DFT results

Task: estimate the r2SCAN+D3(BJ) result for monoclinic C₁₀H₄Br₂N₄S₄ [#14] (at 2 GPa).
Answer: lowest zone-centre optic mode frequency (negative when imaginary) 39.90 1/cm

Q: What does HSE06 give for Sr2UNiO6 [Fm-3m] (remark: doubtful)?
A: The m_h* (harmonic average over directions) is 1.270 mₑ.

Q: What does HSE06 give for tetragonal Ge [#96] (under biaxial strain of +3% in the (100) plane) (remark: doubtful: the k-mesh, or the interpolation on it, may be too coarse)?
A: The strong optical absorption onset E_onset at 10 μm⁻¹ is 1.578 eV.

Task: estimate the EAM (force field) result for CoPtFe5 [R3m].
Answer: compression modulus 137 GPa

Task: estimate the HSE12+SOC result for cubic AgSnBi intermetallic [#216].
Answer: theoretical VBM–CBM gap 0.00 eV

Task: estimate the MACE-MPA-0 (machine-learned potential) result for triclinic cobalt nickel antimonide CoNi₂Sb₈ [#2] (remark: without LO-TO splitting).
Answer: maximum zone-center phonon frequency (no LO-TO splitting) 242 1/cm

Task: estimate the r2SCAN+D3(BJ) result for rhombohedral SSb₄Se₃Te₂ [#160] (under biaxial strain of -3% in the (0001) plane).
Answer: theoretical VBM–CBM gap 0.40 eV

Task: estimate the HSE06 result for rhombohedral Cl₆CsI [#148] ((0001)-plane biaxial strain: -4.5%, cell clamped out of plane).
Answer: theoretical VBM–CBM gap 3.30 eV

Q: What does PBEsol give for hexagonal zirconium platinum silicide ZrPtSi [#189]?
A: The C44 is 107.3 GPa, the VRH Poisson's ratio is 0.299, the longitudinal sound velocity v_l (polycrystalline) is 5.441 km s⁻¹, the S-wave velocity of the polycrystalline material is 2.913 km s⁻¹ and the θ_D from elastic constants is 383.3 K.

Task: estimate the AM05 result for cubic rhodium nickel platinum germanide Rh₄Ni₃PtGe₄ [#215].
Answer: electronic density of states near the Fermi level (within about 0.4 eV) 0.479 states/eV per atom

Task: estimate the HSE12s result for cubic Li₂RhGa intermetallic [#216] (under biaxial strain of +1.2% in the (001) plane).
Answer: electronic density of states near the Fermi level (within about 0.2 eV) 0.277 states/eV per atom, Fermi-surface average of v_F 9.290 10⁵ m/s, strain energy -0.020 meV atom⁻¹ and ⟨σ_∥⟩ (tension positive) 0.581 GPa

Task: estimate the PBEsol result for tetragonal Gd₂CoAl₄Sn₂ intermetallic [#139].
Answer: volume per atom 20.1 A^3/atom